Calculated properties

| crystal | symmetry | theory | result |
|---|---|---|---|
| monoclinic TlCuAsBr6 | C2 | r2SCAN+rVV10 | electron DOS mass m_de 3.7 m_e; conduction band effective density of states N_c at room temperature 1.8e+20 cm^-3; energy separation to the next conduction band of the same spin 1.81 eV; hole effective mass m_p* 1.6 m_e; m*_DOS,h 2.6 m_e; hole effective density of states (Nv) at room temperature 1.1e+20 cm^-3 |
| orthorhombic FrPH2 | Pmmn | r2SCAN+rVV10 | electron DOS mass m_de 0.39 m_e; conduction band effective density of states N_c at room temperature 6.1e+18 cm^-3; spacing of the two lowest CBs 0.00 eV; hole effective mass m_p* 0.82 m_e; m*_DOS,h 1.7 m_e; hole effective density of states (Nv) at room temperature 5.8e+19 cm^-3 |